Calculated properties

HSE06+D3 predicts that cyclohexasulfur (S) (under 2 GPa pressure) has a calculated band gap of 3.1 eV. In experiments on S (Fddd) at ambient pressure, the band gap is 2.5 eV.

PBEsol predicts that AgMgCl₃ (No. 162) has a static dielectric constant of 7.

r2SCAN predicts that MgSe (No. 160) (-0.8% axial strain in the [11̄00] direction) (remark: doubtful: differences from other cells or methods may come from unequal k-meshes, smearings or other settings; without LO-TO splitting) has a highest zone-center phonon of 314 cm-1.

TM gives Cr₃Nb (No. 71) a formation energy of 0.1 eV/atom.

HSE06 gives Rb₄PI (No. 166) a calculated band gap of 0.3 eV.

TPSS predicts that Ir₂TaMg (No. 123) has a density of states within about 0.2 eV of the Fermi level of 0.584 states/eV per atom and a mean Fermi velocity of 5.690 10⁵ m/s.

SOGGA gives AgAlS2 (P3m1) an energy relative to the I-42d structure of -0.19 meV/atom.

PBEsol gives Mn₂LiIO₆ (No. 146) a lowest optical phonon at the zone centre (negative if imaginary) of 147.4 cm⁻¹.

rev-vdW-DF2 gives SnGaRh₆Ca₂Ge₂ (No. 187) a density of states within about 0.4 eV of the Fermi level of 0.532 states/eV per atom.

MACE-MPA-0 (machine-learned potential) predicts that Al₃NiPtCuZr₃ (No. 174) has a lowest optical phonon at the zone centre (negative if imaginary) of 101.5 cm⁻¹.

PBEsol gives ZrRuPtZn (Pmmm) (remark: without LO-TO splitting) a highest zone-center phonon of 222 cm-1.

optB88-vdW predicts that SnTlAgCl₅F (No. 1) (remark: doubtful) has a hole mass (harmonic mean over directions) of 5.443 m_e.

PET-MAD-S 1.6 (machine-learned potential) predicts that CuRhAgSi (No. 216) has a volume of 13 Å³/atom.

LDA (VWN) gives HgCdS₂ (No. 156) ((0001) plane strained biaxially by -1.2%) (remark: doubtful: the gap is so narrow that the bands may be crossed or inverted) a calculated band gap of 0.0 eV.

PBEsol+D3 gives Bi₂CdSrCs₂ (No. 115) a calculated band gap of 0.3 eV.

PBEsol gives CaSb₂TiO₆ (No. 146) a lattice constant a of 5.777 Å, a lattice constant c of 14.97 Å, a density of 4.921 g/cm³ and a mean distance to the nearest neighbour of 1.995 Å.

r2SCAN+rVV10 gives Ca2HgI4 (R-3m) an electron effective mass of 0.82 m_e.

PBEsol gives Al₄Au₅PtCa₂ (No. 65) a bulk modulus of 111 GPa.

r2SCAN predicts that Ag₂Rb₃I₅ (No. 71) has a hole mass (harmonic mean over directions) of 0.873 m_e.

PBEsol predicts that Ga₃Al₂Sb₂As₃ (No. 8) has a longitudinal speed of sound in a polycrystal of 4.774 km/s, a transverse speed of sound in a polycrystal of 2.736 km/s, an elastic Debye temperature of 309.5 K and a hole mass (harmonic mean over directions) of 0.110 m_e.

SCAN gives Y₃Ca (No. 25) a calculated band gap of 0.0 eV.

B3PW91 gives RuLaBa₂O₆ (No. 2) (under 16 GPa pressure) (remark: not the ground state) a magnetic moment of 0.3 μB/atom.

HSE06 gives HgZn₂O₃ (No. 166) a calculated smallest direct gap of 2.249 eV.

WC predicts that InTaS₂ (No. 187) (under uniaxial strain of +2.4% in the [0001] direction, other dimensions fixed) (remark: doubtful) has an energy relative to the unstrained cell of 4.955 meV/atom.